Simulation summary

DFT-PBEsol predicts that CsBSe3 (P21/c) (remark: doubtful: the differences between the cells may be largely numerical noise or rounding) has a mean electron effective mass of 1.07 m_e.
DFT-PBE gives TiPtS4 (P2/m) (remark: doubtful: the gap is so narrow that the bands may be inverted) a mean electron effective mass of 0.38 m_e.
DFT-PBE gives InGa₃Al₂P₆ (#8) ((100)-plane biaxial strain: +2.4%) a mean electron effective mass of 0.12 m_e.
DFT-PBEsol gives beta-chromium orthophosphate (remark: not the ground state) a mean electron effective mass of 1.03 m_e.
DFT-PBEsol predicts that GeSiN₂O (#4) ((100)-plane biaxial strain: +1.5%) has a mean electron effective mass of 0.48 m_e.
DFT-PBE gives SiO₂ (silicon(IV) oxide) (#227) a mean electron effective mass of 1.70 m_e. As measured, SiO2 (amorphous) has an electron mass of 0.5 m_e (film, tunnelling effective mass, thermally grown thin oxide, Fowler-Nordheim tunnelling).
mBJ predicts that B₂NP (#187) has a mean electron effective mass of 0.17 m_e.
DFT-PBEsol predicts that ordered In₀.₇₅Al₀.₂₅N (#6) has a mean electron effective mass of 0.07 m_e.